Calculated properties

Crystal & Functional & Remark & Reaction energy (electronic) [eV] & Reaction free energy at 200 °C with each gas at 1 bar [eV] & Reaction free energy at 300 °C with each gas at 1 bar [eV] & Reaction free energy at 400 °C with each gas at 1 bar [eV] \\
\hline
MoOCl$_{4}$ + 4/3 NH$_{3}$ → Mo + 2/3 N$_{2}$ + 1/2 O$_{2}$ + 4 HCl (Mo solid, all other species in the gas phase) & optB88-vdW//rev-vdW-DF2 & this method missed its lab check, putting depositions too far uphill & 4.57 & 2.35 & 1.98 & 1.60 \\